Computed values

According to DFT-PBE, tetragonal CaCuF4 (I4/mcm, tetragonal) (remark: doubtful) has a directional harmonic mean hole mass ⟨1/m_h*⟩⁻¹ of 8.942 mₑ.

According to DFT-PBE, CsRbHfF6 (P3m1) (+2% uniaxial strain along [11-20]) has a cell parameter a of 6.384 Å, a unit-cell parameter c of 5.048 Å, a volumetric mass density of 4.699 g/cm3, a mean nearest-neighbour (NN) spacing of 2.248 Å, a shortest F nearest-neighbour distance of 2.016 Å and a distance from F to its farthest first-shell neighbor of 2.024 Å.

According to MACE-MPA-0 (machine-learned potential), monoclinic ordered NiSn0.75Si0.25 (Pm, monoclinic) has a frequency of the lowest Γ-point optical mode (negative values denote imaginary frequencies) of 82.98 cm-1.

According to DFT-PBEsol, orthorhombic Nb2WCrN4 (Fmm2, orthorhombic) has a density of electronic states g(E) within roughly 0.4 eV on either side of the Fermi level of 0.336 states/eV per atom, a spin polarisation of the electronic states near the Fermi level of 25.53 % and a maximum local spin moment of 1.342 μ_B.